[HSE06 hybrid DFT] InAl3N3As in R3m, (0001) in-plane biaxial strain of -0.75%: volume per atom = 14.1 A^3/atom
[DFT (PBEsol)] SrMgAsH in P3m1 (remark: doubtful: it relaxed to a cell whose proportions differ from the given one's by over 8%): E_form = -0.81 eV per atom
[DFT-LDA] CoMn2Ni intermetallic in P4/mmm, keeping the CoPt2Ni lattice: DOS within ~0.2 eV of EF = 2.031 states/eV per atom, avg. Fermi velocity vF = 2.037 10⁵ m/s, spin polarization around the Fermi energy = 17.13 %, highest spin magnetic moment among all atomic sites = 2.458 μ_B
[DFT (PBEsol)] Rb4Sr4AsPBi2 in I4mm (remark: doubtful): directionally averaged hole effective mass (harmonic mean) = 0.765 m_e
[MACE-MPA-0 (machine-learned potential)] CaTlO6Cl in P312: lowest optical-branch frequency at the BZ center (negative for an imaginary mode) = -65.56 cm⁻¹
[PBEsol+U] rubidium tin zinc telluride (Rb2SnZn2Te4) in C2/m: volume per atom = 33.0 A^3/atom
[DSH] 1T-HfS2 in P-3m1, +3% uniaxial strain along [1-100], other dimensions held: computed lowest direct bandgap = 2.751 eV
[SevenNet-0+D3(BJ) (machine-learned potential)] K2ScSbTe4 in P2/m: E_form = -0.91 eV per atom
[HSE06+D3(BJ)] HSbS2 in C2/m, +2.4% biaxial (010) strain at constant perpendicular cell length: computed band gap = 1.95 eV
[PBE0] Mg2ZnCdTi2O8 in Imm2 (remark: without LO-TO splitting): maximum zone-center phonon frequency (no LO-TO splitting) = 744 cm⁻¹
[HSE03+SOC] LiAg2SO4F in P-42m: computed band gap = 2.64 eV
[DFT (PBEsol)] Mg3Pt2Cu intermetallic in Cmmm: DOS within ~0.2 eV of EF = 0.346 states/eV per atom
[DFT (PBEsol)] Be2Zn2SeS3 in C2: lowest optical-branch frequency at the BZ center (negative for an imaginary mode) = 103.8 cm⁻¹, average high-frequency dielectric constant = 6.031, isotropically averaged refractive index n(λ → ∞) = 2.456
[r2SCAN meta-GGA] MgScS2 in R-3m: ρλ figure of merit for basal-plane transport = 12.38 10⁻¹⁶ Ω m², ρ0λ along c = 35.75 10⁻¹⁶ Ω m²
[HSE06+D3(BJ)] SbInSe2Te in Cm, keeping the SbGaSe2Te lattice (remark: doubtful: it relaxed to a cell whose proportions differ from the given one's by over 8%): computed band gap = 0.00 eV
[DFT (PBEsol)] MgY2GeN4 in I-42m (remark: without LO-TO splitting): maximum zone-center phonon frequency (no LO-TO splitting) = 658 cm⁻¹